Simulation summary

| Formula | Space group | System | Functional | Remark | Result |
|---|---|---|---|---|---|
| amorphous InGaZnO4 with 6.9 OH per nm² | - | Al atom (in C2H6Al; bonded to 2 C, and to 2 O of the surface) of the adsorbed product of the step O-H* + AlMe3 → O-AlMe2* + CH4, coverage 0.86 per nm² | r²SCAN+rVV10 | one small patch, and a learned potential made the glass; the surface is metastable, as it has a lower form; the product may have lower forms | d_min(Al–C) 1.96 Å; maximum bond distance r_max(Al–C) 1.97 Å; min. Al-O bond length (to surface) 1.82 Å; Al-O bond length to surface (max) 1.86 Å; perpendicular height above the outermost heavy atom of the adsorbate-free substrate 0.5 Å |
| the aqueous cleavage of the Si-O bond of Si(OH)3-OSiH3 (a cluster model of SiO2) by H2PO4⁻ | - | 3 further explicit waters, etchant at 1 mol/L, associative path | LC-ωPBE-D3(BJ)/SMD//B3LYP-D4 | this method missed its lab check; the change with temperature is unreliable | log₁₀(k_TST/s⁻¹) per bond (80 °C, [etchant] = 1 M) 1.8; log₁₀(k_TST/s⁻¹) per bond (160 °C, [etchant] = 1 M) 2.1 |
| a-Si:H (10% H, H12Si108 cell) | - | reaction Si-H + H2 → Si-H + H2 of one molecule with one Si-H bond, at one 1.49 Å bond picked for a low transition state, with the attacked Si bonded to 2 H and 2 Si, and the leaving H to 1 Si | r²SCAN on r²SCAN+rVV10 geometries | not checked against measurements; a learned potential made the glass; some cells of the glass have a lower form | encounter complex energy relative to the infinitely separated molecule and glass -0.04 eV |
| β-Ga2O3 | C2/m | C on O's site, on the O site with 3 Ga neighbours at a mean 1.87 Å, net spin 1 μB at charge +5 and 0 μB at charge +4 | r²SCAN | it has rearranged away from the named sites; the same atoms are lower as another defect; an unsure charge correction; one charge would lose its carrier to a band; from an extrapolated curve; such values missed their lab check | lattice relaxation energy in charge state +5, starting from the relaxed structure of charge state +4 1.08 eV |
| the gas-phase dissociative electron attachment e⁻ + IrCp(py) → Ir(py)⁻ (as loosely held pieces) + Cp | - | py: pyridine | B2GP-PLYP-D3(BJ)//ωB97X-D3(BJ) | not checked against measurements; a ground state's spin is unsure | thermochemical onset at 0 K 4.96 eV |
| bare TiN(100) versus hydroxylated monoclinic ZrO2(-111), with 4.5 bridging OH per nm² | - | initial uptake of tetrakis(dimethylamido)zirconium after the inhibitor bis(dimethylamino)dimethylsilane (100 Pa; a layer with a one-molecule gap in each cell wherever it stays), precursor at 10 Pa | transition-state theory on r²SCAN+rVV10 (no better than guessing on published processes) | this method missed its lab check on sticking probabilities; first steps on ideal surfaces, not a film's selectivity; this approach missed its lab check on selectivity; uptake on TiN(100) may be too high | log₁₀ of the uptake-rate ratio of TiN(100) to ZrO2 at 150 °C 0.0; log₁₀ of the uptake-rate ratio of TiN(100) to ZrO2 at 250 °C 0.0 |
| reaction Ti(NH2)(Cp)* + H* → Ti(NH2)* + CpH* on N/Ti-terminated TiN(100) | - | - | harmonic transition-state theory on rev-vdW-DF2 | this method missed its lab check on barriers; only an estimate, as no saddle converged | base-10 logarithm of the per-site reverse rate constant in s⁻¹ at 300 °C and unit coverages 12.1 |
| amorphous WO3 with 4.1 OH per nm² (a model of tungsten's native oxide) | - | reaction HfCp(OMe)3 → Hf(C5H5)(OMe)2* + OMe* (HfCp(OMe)3 = (cyclopentadienyl)trimethoxohafnium), 1.46 nm² cell | rev-vdW-DF2//r²SCAN+rVV10 | not checked against measurements; one patch of a glass that a learned potential made; other bonds change too | energy change of reaction from isolated reactants to adsorbed products -1.39 eV |
| O-doped layered hexagonal GaN, held flat, with O on 6.25% of anion sites and 2.08% of cation sites vacant for compensation | - | stress-free, Ga47N45O3 cell | r²SCAN | not checked against measurements | a 3.305 Å; c 4.716 Å |
| dimer-reconstructed Si(100)-(2×1) surface with each dimer atom capped by one F | - | etch step (*Si)2(*SiF)Si• + CH3F(g) → (*Si)2(*SiF)SiF + CH3(g) (the dangling bond taking F from CH3F), 1.18 nm² cell | RPBE//r²SCAN+rVV10 | r2SCAN+rVV10 missed its lab check on barriers; a higher saddle may lie on the way; a lower path may exist; a structure isn't fully relaxed; its electronic state is in doubt; semilocal DFT tends to lower or remove radicals' barriers | forward activation barrier starting from the adsorbed reactant 0.57 eV; apparent activation barrier relative to the separated reactants 0.63 eV; reverse reaction barrier with the products still adsorbed 1.01 eV; maximum energy climb along the path through desorption, from any state to a later one 0.63 eV |
| amorphous HfO2 with 6.7 OH/nm² | - | reaction O-H* + HfCp(NMe2)3 → O-Hf(C5H5)(NMe2)2* + HNMe2 (HfCp(NMe2)3 = (cyclopentadienyl)tris(dimethylamido)hafnium) at a full inhibitor layer of isopropanol (bound by iPrOH + OH* → C3H7O* + H2O; 5.0 per nm²), 1.19 nm² cell | optB88-vdW//r²SCAN+rVV10 | not checked against measurements; a surface atom is drawn up, over an unknown barrier; from a constrained structure, not a true saddle; one patch of a glass that a learned potential made | ΔETS (vs. separated reactants) 5.44 eV; ETS − EIS, with the adsorbed state as initial state (IS) 6.48 eV; inhibitor-induced shift in transition-state energy (inhibited minus uninhibited surface, each at its best site) 7.18 eV |
| reaction Ru(Cp)* → Ru(cyclo[CCHCHCHCH])* + H* on Ru(10-11) | - | - | r²SCAN+rVV10//rev-vdW-DF2 | the same calculation in rev-vdW-DF2 missed its lab check | activation energy from the adsorbed reactant 0.95 eV |
| breaking of the In-P bond in a cluster model of InP, In(OH)2(H2O)-PH2, on reaction with H2SO4 in the aqueous phase | - | 3 further explicit waters, etchant at 1 mol/L, its parts already together, a path on which the metal first binds the new group | ωB97M-V/C-PCM//B3LYP-D4 | this method missed its lab check; includes the metal's uptake of water; the metal may hold too few waters | G(product complex) − G(separated reactants) at 25 °C -90.5 kJ mol⁻¹ |
| the aqueous cleavage of the Si-C bond of Si(OH)3-CH2SiH3 (a cluster model of SiC or SiCO) by acid hydrolysis with H3O⁺ | - | 1 further explicit water, etchant at 1 mol/L, dissociative path | LC-ωPBE-D3(BJ)/SMD//B3LYP-D4 | this method missed its lab check; no saddle was found, so a constrained structure stands in for it; with so few waters the separated reactants lie too high, so the etchant seems too reactive | Gibbs energy of the second transition state relative to the separated reactants (Si-C breaks, 25 °C) 151.8 kJ/mol; Gibbs free energy of TS3 (Si-O bond formation) relative to the separated reactants at 25 °C 125.8 kJ mol⁻¹ |
| short-circuited TaN(111)/HfO2(001)/TaN(111) capacitor with a polar Pca2_1 film and N-terminated electrodes | - | 8 cation planes thick, rock-salt TaN strained to fit the film, abrupt single-domain model, polarization counted from cubic fluorite, planes counted from the interface that the polarization points away from | r²SCAN+rVV10 | not checked against measurements; an electrode reconstructed | DOS(EF) of cation plane 1 0.0017 per eV per cation; DOS(EF) of cation plane 2 9.4e-05 per eV per cation; DOS(EF) of cation plane 3 6.5e-06 per eV per cation; DOS(EF) of cation plane 4 1.5e-06 per eV per cation; DOS(EF) of cation plane 5 1.1e-05 per eV per cation; DOS(EF) of cation plane 6 0.00016 per eV per cation |
| the gas-phase ion-pair formation e⁻ + AlH(OH)2 → AlH(OH)⁺ + OH⁻ + e⁻ | - | - | PBE0-D3(BJ)//ωB97X-D3(BJ) | not checked against measurements | thermochemical onset at 0 K 10.91 eV |
| amorphous InGaO_x (In/Ga = 3/1) | - | In atom (bonded to 6 O at 2.07 to 2.35 Å), defect-free, quenched sample 4 | r²SCAN | such values missed their lab check, which had only other elements; a learned potential made the glass | ¹¹⁵In quadrupolar coupling constant C_Q 68 MHz; quadrupole asymmetry parameter η 0.84 |
| single Hf adatom on a free-standing pristine 1H-WS2 monolayer | - | - | RPBE on r²SCAN+rVV10 geometries | the same calculation in r2SCAN+rVV10 missed its lab check | energy of the transition state for crossing the sheet, with the free atom as zero 2.24 eV |
| SiC (silicon carbide) | P6_3mc | F_C at the C core of the basal-plane 90° Shockley partial dislocation, 4H polytype, Burgers vector 1/3⟨1-100⟩, line along ⟨11-20⟩, glide plane (0001), core structure: glide set, with the double-period reconstruction, one defect per 12.3 Å of line | HSE06 on r²SCAN geometries | the same calculation in r2SCAN missed its lab check in Si | binding energy to the dislocation in charge state +1 (positive = attractive) 3.62 eV; binding energy to the dislocation in charge state -1 (positive = attractive) 4.27 eV |
| fcc iridium (111) surface beneath a thin melt-quenched layer of SiC | - | layer of 45 atoms per nm², mean of 2 samples, 102 Å² surface cell | r²SCAN | a learned potential made the layer | average Ir–C bond length between deposited atoms and the substrate 2.17 Å; average Ir–Si bond length between deposited atoms and the substrate 2.45 Å |
| V_O in amorphous In-Ga-O (In:Ga = 1:5 at. ratio) | - | 180-atom sample no. 2 | r²SCAN | a learned potential made the glass; not checked against measurements | E_mean over all locally relaxed O sites − E_min (lowest found), charge state +2 1.96 eV; standard deviation of the site-resolved energy over all O sites for q = +2, each only locally relaxed 0.77 eV |
| IrGe4 | P3_121 | r2SCAN structure | PBEsol + Boltzmann transport with a constant mean free path | the same calculation in r2SCAN missed its lab check; so anisotropic that a polycrystal's value can lie far from the mean | low-field ordinary Hall constant at 295 K for a field applied along the a direction (positive if hole-like) 10.1 ×10⁻¹⁰ m³/C; ordinary Hall coefficient R0 in the low-field limit (T = 295 K, H ∥ c, negative for electrons) 33.0 ×10⁻¹⁰ m³/C; directionally averaged low-field Hall coefficient R0 at T = 295 K 17.7 ×10⁻¹⁰ m³/C |
| amorphous In-Ga-Zn-O (In:Ga:Zn = 3:1:2) | - | O atom (bonded to 2 In, 1 Ga and 1 Zn at 2.04 to 2.25 Å), defect-free, quenched sample 7 | LAK on r²SCAN geometries | such values missed their lab check; a learned potential made the glass | ¹⁷O quadrupole coupling constant (C_Q) 4.08 MHz |
| amorphous TiO2 with 4.1 OH per nm², carrying the product of Ru(dmbd)(CO)3 → Ru(dmbd)(CO)2* + CO | - | H2 adsorbed, 1.46 nm² cell | r²SCAN+rVV10 | one patch of a glass that a learned potential made | minimum H(molecule)–Ti(surface) distance 2.68 Å; net QTAIM (Bader) charge of the adsorbed species 0.01 e |
| lone O adatom on free-standing phosphorene-like (puckered) monolayer GeS | - | - | r²SCAN+rVV10 with spin–orbit coupling | the same atoms are lower as another defect; one charge is never the lowest in HSE06 (negative U); such values missed their lab check | (+1/0) defect level above the top of the valence band -0.70 eV; (+1/0) defect level below the bottom of the conduction band 2.66 eV; Fermi-level position of the +1/0 charge-state transition, with the vacuum level as zero -6.04 eV; (0/−1) defect level above the top of the valence band 1.97 eV; (0/−1) defect level below the bottom of the conduction band -0.02 eV; Fermi-level position of the 0/-1 charge-state transition, with the vacuum level as zero -3.36 eV |
| one Tl interstitial in carbon-doped oxide (SiCOH) with one in four bridges being CH2 | - | charge +3, Fermi level at mid-gap, mean over cells' lowest sites | r²SCAN+rVV10 on r²SCAN geometries | not checked against measurements; the glass is a bond-switching model | E_sol (ref. bulk Tl) 6.22 eV; solution energy referenced to the isolated Tl atom 3.87 eV |
| polar o-HfO2 with 3.12% of the cations replaced by Mn and 1.56% of the O sites left vacant as compensation | - | stress-free, one quasi-random Hf31MnO63 cell | LDA | not checked against measurements | a 5.177 Å; cell parameter b 4.973 Å; c 5.009 Å |
| S_Ni at the Σ5 (210)[001] STGB of CsCl-type NiAl | - | substituting on the most open Ni site, one solute atom per 0.73 nm² | r²SCAN | not checked against measurements | segregation energy from substitutional solution in the NiAl bulk (negative when the solute is bound) -0.83 eV |
| SiO2(101) (α-cristobalite, single SiOH: 4.9 nm⁻²) | - | Cl atom (bonded to Nb; Cl-Nb 2.26 Å) of intact adsorbed NbCl5, coverage 0.61 per nm² | PBEsol ΔSCF on r²SCAN+rVV10 geometries | its lab check passed, but had no case like this | Cl 2p3/2 BE (vs. E_vac of the adsorbate-free surface, one-point calibration to experiment) 205.23 eV |
| amorphous In-Ga-Zn oxide (In:Ga:Zn = 2:2:1) | - | In atom (with a share of the trapped electrons; neighbours O at 2.11, 2.13 and 2.18 Å; nearest metal In at 2.87 Å; 6.32 Å from the defect) at interstitial H (charge -1; as a hydroxyl; nearest metals Ga at 2.6 Å, In at 2.6 Å, Ga at 2.6 Å, In at 2.7 Å and Ga at 3.1 Å) | r²SCAN ΔSCF | not checked against measurements; a learned potential made the glass; it may ionize in a larger cell; metals trap two of the electrons, and in HSE06 such forms are almost never as stable as charge +1; without the cell's charged background, about 0.2 eV higher per unit of positive charge | In 3d core-level binding energy shift relative to the In average in the defect-free film -0.67 eV |
| bare Cu2O(111) surface | - | ordered monolayer of the thiol C11H25NS (R-SH → RS* + H*, R = 11-aminoundecyl, H* on a surface anion), 3.23 molecules per nm², 1 per cell | BEEF-vdW on rev-vdW-DF2 geometries | this kind of calculation missed its lab check; such changes were mostly too negative; a non-stoichiometric surface may be more stable; includes a rearrangement of the surface | work function change upon coating (vacuum level shift, no band bending) -1.02 eV |
| defect of charge +2 consisting of holes self-trapped as a peroxide in an amorphous oxide of indium, gallium and zinc in the atomic ratio 1:3:2 | - | on atoms within a few Å of an O site at the top of the valence band, originally bonded to Ga at 1.91 Å, Zn at 1.94 Å, In at 2.02 Å | HSE06 (relaxed in HSE06) | a learned potential made the glass; not checked against measurements, and a related check on crystals missed; one site in one model | effective correlation energy U_eff -0.17 eV |